Calculated properties

According to r²SCAN+U+rVV10, V₂OCl₄ in P1̄ has a max. atomic moment of 2.41 Bohr magnetons, a volume magnetization μ0M of 0.30 T and an energetic preference for ferromagnetism over the lowest-lying alternative ordering of 11 meV per magnetic atom. According to r²SCAN+U+rVV10, Mn₃Si₆O₁₆ in P1̄ has a max. atomic moment of 4.18 Bohr magnetons, a volume magnetization μ0M of 0.00 T and an energetic preference for ferromagnetism over the lowest-lying alternative ordering of -41 meV per magnetic atom. At the r²SCAN level, Cr3S4 in Fd-3m shows a max. atomic moment of 3.24 Bohr magnetons, a volume magnetization μ0M of 0.91 T, a modulus of the electron spin polarization P(EF) of 100 % and an energetic preference for ferromagnetism over the lowest-lying alternative ordering of 48 meV per magnetic atom. Experiment gives Cr3S4 (monoclinic, C2/m) an ordered moment of 2.3 μB (for Cr, neutron diffraction). At the r²SCAN level, Mn5Al2Si3 in C2/m shows a max. atomic moment of 2.88 Bohr magnetons, a volume magnetization μ0M of 0.00 T, a modulus of the electron spin polarization P(EF) of 0.00 % and an energetic preference for ferromagnetism over the lowest-lying alternative ordering of -47 meV per magnetic atom. At the r²SCAN level, MnSr₂O₃ in Immm (remark: the magnetic order is undecided) shows a max. atomic moment of 3.02 Bohr magnetons, a volume magnetization μ0M of 0.46 T, a modulus of the electron spin polarization P(EF) of 6 % and an energetic preference for ferromagnetism over the lowest-lying alternative ordering of 0.0 meV per magnetic atom. At the r²SCAN level, Fe₄Mn₃V₃Si₂C₂ in F4̄3m shows a max. atomic moment of 2.21 Bohr magnetons, a volume magnetization μ0M of 0.89 T, a modulus of the electron spin polarization P(EF) of 41 % and an energetic preference for ferromagnetism over the lowest-lying alternative ordering of 10 meV per magnetic atom. At the r²SCAN level, Mn₄MgLi₃SiAs₃ in Pmm2 shows a max. atomic moment of 3.67 Bohr magnetons, a volume magnetization μ0M of 0.00 T, a modulus of the electron spin polarization P(EF) of 0.00 % and an energetic preference for ferromagnetism over the lowest-lying alternative ordering of -343.7 meV per magnetic atom. At the r²SCAN+rVV10 level, TiCuS₂ in P2₁/m shows a max. atomic moment of 0.61 Bohr magnetons, a volume magnetization μ0M of 0.00 T, a modulus of the electron spin polarization P(EF) of 0.00 % and an energetic preference for ferromagnetism over the lowest-lying alternative ordering of -11 meV per magnetic atom. At the r²SCAN+rVV10 level, V₂SiSe₅ in C2/m (remark: the magnetic order is undecided) shows a max. atomic moment of 2.05 Bohr magnetons, a volume magnetization μ0M of 0.26 T, a modulus of the electron spin polarization P(EF) of 90 % and an energetic preference for ferromagnetism over the lowest-lying alternative ordering of 0.0 meV per magnetic atom. At the r²SCAN level, Ni₁₃Ca₇ in Pmna (remark: the magnetic order is undecided) shows a max. atomic moment of 0.25 Bohr magnetons, a volume magnetization μ0M of 0.07 T, a modulus of the electron spin polarization P(EF) of 16 % and an energetic preference for ferromagnetism over the lowest-lying alternative ordering of 0.0 meV per magnetic atom. According to r²SCAN+U, Li2NiFe2O5 in C2/m has a max. atomic moment of 4.00 Bohr magnetons, a volume magnetization μ0M of 1.28 T and an energetic preference for ferromagnetism over the lowest-lying alternative ordering of -43 meV per magnetic atom. According to r²SCAN+U, CoCuB₂O₅ in P4₂/mcm has a max. atomic moment of 2.50 Bohr magnetons, a volume magnetization μ0M of 0.20 T and an energetic preference for ferromagnetism over the lowest-lying alternative ordering of -24 meV per magnetic atom. According to r²SCAN+U, V₂NbO₆ in P2₁ has a max. atomic moment of 1.47 Bohr magnetons, a volume magnetization μ0M of 0.36 T and an energetic preference for ferromagnetism over the lowest-lying alternative ordering of 3 meV per magnetic atom. According to r²SCAN+rVV10, Ti₆K₅Te₁₂ in Pm (remark: the magnetic order is undecided) has a max. atomic moment of 0.84 Bohr magnetons, a volume magnetization μ0M of 0.08 T, a modulus of the electron spin polarization P(EF) of 100 % and an energetic preference for ferromagnetism over the lowest-lying alternative ordering of 0.0 meV per magnetic atom. According to r²SCAN, Fe3Si5 in I4/mcm has a max. atomic moment of 1.17 Bohr magnetons, a volume magnetization μ0M of 0.00 T, a modulus of the electron spin polarization P(EF) of 0.00 % and an energetic preference for ferromagnetism over the lowest-lying alternative ordering of -12 meV per magnetic atom. At the r²SCAN level, PtTa in Pmma (remark: the magnetic order is undecided) shows a max. atomic moment of 0.25 Bohr magnetons, a volume magnetization μ0M of 0.00 T, a modulus of the electron spin polarization P(EF) of 0.00 % and an energetic preference for ferromagnetism over the lowest-lying alternative ordering of -3 meV per magnetic atom.